DFT results

Formula  Symmetry  Case  Theory  Remark  Result  experiment
CoRuGa₂  Fm-3m  -  r2SCAN meta-GGA  -  mass per unit volume 9.80 g/cm³; ΔE vs. competing phases 61 meV/atom; E_coh per atom 4.44 eV/atom; total density of states (TDOS) at EF 0.26 per eV per atom  -
Ti₆Pb₂O  P-3m1  -  r2SCAN meta-GGA  -  elongation of the Wulff polyhedron 1.08; equilibrium morphology flatness 1; area fraction of the dominant facet family in the Wulff shape 43 %; weighted surface energy of the Wulff shape 1.28 J/m2; 5 nm particle formation energy -0.590 eV/atom; sphericity Ψ of the equilibrium particle shape 0.92  -
TaRuBe₂  Fm-3m  -  r2SCAN meta-GGA  -  calculated electronic band gap 0.00 eV  -
Ac3ThRh4  Pmm2  -  r2SCAN meta-GGA  -  average volume per atom 25.1 Å3/atom  -
K₁₀NaLa₉H₂O₁₈  C2/m  (110) face  r2SCAN meta-GGA  -  surface energy 0.69 J/m2  -
HfMoO₄  I4₁md  -  r2SCAN meta-GGA  -  calculated electronic band gap 0.00 eV  -
rock-salt zinc monoxide  Fm-3m  -  HSE06 with spin-orbit coupling where it matters, over all directions  -  effective mass of electrons 0.23 m₀  ZnO (P63mc): electron mass = 0.26 m_e
Zr₃GaBiN₂  Imm2  -  r2SCAN meta-GGA  -  mass per unit volume 8.26 g/cm³; E_coh per atom 5.70 eV/atom; total density of states (TDOS) at EF 0.263 per eV per atom  -
Co₅Cu₃Al₈  Pm-3m  neutral V_Co, Co-rich conditions  r2SCAN meta-GGA  -  defect formation energy 0.36 eV  -
La₄Rh₃Pt₉  Pm-3m  -  r2SCAN meta-GGA  -  mass per unit volume 14.74 g/cm³; ΔE vs. competing phases 194 meV/atom; E_coh per atom 5.94 eV/atom; total density of states (TDOS) at EF 0.80 per eV per atom  -
B4As3P  Pmn21  -  HSE06 hybrid DFT  -  average volume per atom 13.0 Å3/atom  -
ordered Cd₀.₀₆₂₅Zn₀.₉₃₇₅  P-6m2  -  r2SCAN+rVV10  -  E_form 0.03 eV/atom  -
Li₂PrAlO₄  I-42m  Hᵢ  DFT-LDA  4f moments left out  H–host binding energy for a single guest atom -2.38 eV; relaxation volume Ω_rel of an interstitial hydrogen atom 2.3 Å3; net cell magnetic moment change ΔM for one added H atom 1 μ_B  -
NaTaO₂  P6₃/mmc  -  r2SCAN meta-GGA  -  mass per unit volume 9.05 g/cm³; ΔE vs. competing phases 17 meV/atom; E_coh per atom 6.12 eV/atom  -
Lu2Y2C3  C2  -  r2SCAN+rVV10  -  net magnetic moment μ 0.00 Bohr magnetons per atom  -
uranyl selenite  P2₁/m  -  r2SCAN+D4  -  shear modulus G 24 GPa; Young's modulus of elasticity 57 GPa  -